Computed values

Within r2SCAN+rVV10, the (110) surface of BaPtSe2 [Cmcm] is found to have an ionization energy of 3.03 eV.
PaNaO3 [R3c] was studied in DFT-r2SCAN, where its volume equals 14.7 Å³/atom.
AlGaSb2 [P-4m2] was studied in r2SCAN+rVV10, where its bulk modulus equals 57 GPa.
Within DFT-r2SCAN, TiZrBa2S6 [Pc] is found to have a static permittivity that screens a point charge of 126.8.
The (010) surface of K3LaAs2 [Ibam] was studied in DFT-r2SCAN, where its ionization energy equals 2.17 eV.
Within r2SCAN+rVV10, NaNO3 [P21/m] is found to have a net magnetic moment of 0.00 μB/atom.
Tc4V3Ti2 [P-3m1] was studied in DFT-r2SCAN, where its bulk modulus equals 235 GPa.
Within r2SCAN+DMFT at 1200 K with a fixed double counting, paramagnetic, MnMoNbZr3Ge3 [Immm] (double counting: fixed, kelvin: 1200) is found to have a paramagnet's gap by DMFT of 0.0 eV, a paramagnet's largest lasting local moment along one axis by DMFT of 2.59 μB and a largest instantaneous local moment along one axis by DMFT of 3.00 μB.
Ga8In3GdF36 [P-3m1] was studied in PBE0 (remark: the magnetic order is undecided), where its net magnetic moment equals 0.15 μB/atom.
Within r2SCAN+rVV10, SnGe4O25As6 [R-3] is found to have a density-of-states mass of the electrons of 0.46 mₑ, a density-of-states mass of the holes of 6.30 mₑ, an electrons' least distance to the next band, among the states near their edge of 1.64 eV, an electron mass in the lightest direction of 0.47 mₑ, an electron mass in the heaviest direction of 0.48 mₑ and a distance from the electrons' edge to the other spin's of 0.00 eV.
BeKSb [P63/mmc] was studied in the study of doping limits (r2SCAN, against HSE06's band edges), where its p-type doping limit above the valence-band top equals -0.54 eV and its n-type doping limit below the conduction-band bottom equals -0.27 eV.
Within r2SCAN+U, NaLa2FeO6 [P21/c] is found to have a bulk modulus of 109 GPa.